Simulation summary

Zr$_5$Co$_4$Ni (space group Cmcm), (010)-oriented surface by r2SCAN meta-GGA → surface energy 1.60 J/m2
In2Te (space group P-3m1), interstitial As by r2SCAN+rVV10 → binding energy of one added As atom -0.97 eV, volume that one added As atom takes up 47.5 Å³, change of the cell's net moment with one As atom added 0.00 μB
Y4Rh7Sb6 (space group Im-3m), (110) surface by RPA, on RPBE's structures → adsorption energy of CO in the RPA -1.79 eV
Ni$_8$MnRh$_{15}$O$_{32}$ (space group P1) by HSE06 hybrid DFT → energy of formation -1.10 eV/atom
NaY(PO$_4$)F (space group C2/m) by HSE06 hybrid DFT → calculated least direct gap 7.56 eV, calculated band gap with spin-orbit coupling 7.49 eV, density 3.88 g/cm³, energy above competing phases 4 meV/atom
ScSeS (space group P-1) by HSE06 hybrid DFT → calculated band gap 1.80 eV
YSi$_3$ (space group I4/mmm), $\mathrm{H_{i}}$ defect by DFT (PBEsol) → binding energy of one added H atom -0.46 eV, volume that one added H atom takes up 4.7 Å³, change of the cell's net moment with one H atom added 0.00 μB
Ta$_5$Ge$_3$ (space group I4/mcm), $\mathrm{N_{i}}$ defect by r2SCAN meta-GGA → binding energy of one added N atom 0.31 eV, volume that one added N atom takes up 10.5 Å³, change of the cell's net moment with one N atom added 0.00 μB